{"compound": "Pd2Sr3 (107) surface", "space_group": "I4/mmm, #139", "method": "r2SCAN+rVV10", "specific surface energy [J m⁻²]": 0.6}
{"compound": "MoCoB2", "space_group": "Pnma", "system": "(112) surface, no spin", "method": "PBEsol", "specific surface energy [J m⁻²]": 3.1}
{"compound": "Tb7Cu2Te2", "space_group": "Imm2", "system": "(010) surface", "method": "r2SCAN", "specific surface energy [J m⁻²]": 0.9}
{"compound": "LaSiO3F (11-22) surface", "space_group": "P-62c, #190", "method": "r2SCAN", "specific surface energy [J m⁻²]": 1.0}
{"compound": "FeSc6Sb2 (11-20) surface", "space_group": "P-62m, #189", "method": "r2SCAN", "specific surface energy [J m⁻²]": 1.1}
{"compound": "Rh3Te2 (100) surface", "space_group": "Cmcm, #63", "method": "r2SCAN+rVV10", "specific surface energy [J m⁻²]": 1.1}
{"compound": "Zr2AsSe (01-18) surface", "space_group": "R3m, #160", "method": "r2SCAN", "specific surface energy [J m⁻²]": 0.8}
{"compound": "Ba2P2Se6 (010) surface", "space_group": "P21/c, #14", "method": "r2SCAN+rVV10", "specific surface energy [J m⁻²]": 0.4}
{"compound": "PbTl2O4 (001) surface", "space_group": "Pnma, #62", "method": "r2SCAN", "specific surface energy [J m⁻²]": 0.5}
{"compound": "C40 TiSi2", "space_group": "P6222", "system": "(0001) surface", "method": "r2SCAN", "specific surface energy [J m⁻²]": 1.9}
{"compound": "Ti3Y2O9 (110) surface", "space_group": "Pnma, #62", "method": "r2SCAN", "specific surface energy [J m⁻²]": 1.3}
{"compound": "V2SiO5 (001) surface", "space_group": "I41/amd, #141", "method": "r2SCAN", "specific surface energy [J m⁻²]": 1.4}